## tetragonal BP (I4̄m2), neutral P-on-B antisite, under +1.6% of biaxial strain in the (001) plane, 32-atom cell, P-rich
PBE results
E_form: 2.56 eV

## W2C (Pbcn), neutral N interstitial, 24-atom cell, W-rich
LAK results
remark: doubtful: it includes the strain energy of another functional's geometry
E_form: 1.44 eV